Simulation summary

Within PW91, Nb2CN in P3m1, No. 156 (remark: doubtful: it includes the strain energy of another functional's geometry) is found to have a formation energy from the elements of -0.41 eV/atom.
Within PBE, Hf3Ge3N8 in Imm2, No. 44 (remark: doubtful: it includes the strain energy of another functional's geometry) is found to have a formation energy from the elements of -0.66 eV/atom.
Within r2SCAN+rVV10, HfZrSi2C4 in Cm is found to have a formation energy from the elements of -0.19 eV/atom.
Within PBEsol, HfZrO4 in Pc is found to have a formation energy from the elements of -3.53 eV/atom.
MgCd2Te3 in P3m1, No. 156 was studied in r²SCAN (remark: doubtful: it includes the strain energy of another functional's geometry), where its formation energy from the elements equals -0.73 eV/atom.
Within PET-MAD-S 1.6+D3(BJ) (machine-learned potential), CaCdF4 in Pmmn is found to have a formation energy from the elements of -3.42 eV/atom.
MgPt2Al in P21 was studied in WC (remark: doubtful: it includes the strain energy of another functional's geometry), where its formation energy from the elements equals -0.87 eV/atom.
Within RPBE, TiTaSi4 in F222, No. 22 (remark: doubtful: it includes the strain energy of another functional's geometry) is found to have a formation energy from the elements of -0.47 eV/atom.
InGa5P3SbAs2 in Pm, No. 6 was studied in PW91, where its formation energy from the elements equals -0.30 eV/atom.
Cd2Zn2Se3Te in Cm was studied in PBEsol, where its formation energy from the elements equals -0.51 eV/atom.
Ti3MoN2 in Imm2, No. 44 was studied in r²SCAN, where its formation energy from the elements equals -1.19 eV/atom.
WTeSe in Pm, No. 6 was studied in r²SCAN (remark: doubtful: it includes the strain energy of another functional's geometry), where its formation energy from the elements equals -0.32 eV/atom.